We ran DFT-HSE06 on ScCu2Al3 (P6/mmm) and found that its c33 is 225.0 GPa, its c44 is 82.03 GPa and its Voigt-Reuss-Hill Poisson ratio ν_VRH is 0.198.
When W2RuIr4Cu (P3m1) is calculated with DFT-PBEsol, the c33 is 560.8 GPa, the c44 is 128.1 GPa, the Voigt-Reuss-Hill Poisson ratio ν_VRH is 0.287, the polycrystalline longitudinal sound velocity is 5.283 km s⁻¹, the transverse sound velocity v_t of the polycrystalline aggregate is 2.887 km s⁻¹ and the elastic Debye temperature θ_D is 396.8 K.